Calculated properties

CaMn5P3 (space group #63) was studied in DFT-r2SCAN, where its mean net atomic charge of Ca from Bader analysis equals 1.44 e, its mean net atomic charge of Mn from Bader analysis equals 0.55 e and its mean net atomic charge of P from Bader analysis equals -1.40 e.
Within r2SCAN+rVV10, HgCdS2 (space group Pmn21) is found to have a mean net atomic charge of Hg from Bader analysis of 0.60 e, a mean net atomic charge of Cd from Bader analysis of 0.94 e and a mean net atomic charge of S from Bader analysis of -0.77 e.
Within DFT-r2SCAN, Ca6Rh2N (space group #14) is found to have a mean net atomic charge of Ca from Bader analysis of 1.24 e, a mean net atomic charge of Rh from Bader analysis of -2.71 e and a mean net atomic charge of N from Bader analysis of -2.01 e.
Within DFT-r2SCAN, CaRhSbO6 (space group #163) is found to have a mean net atomic charge of Ca from Bader analysis of 1.67 e, a mean net atomic charge of Rh from Bader analysis of 1.83 e, a mean net atomic charge of Sb from Bader analysis of 3.01 e and a mean net atomic charge of O from Bader analysis of -1.09 e.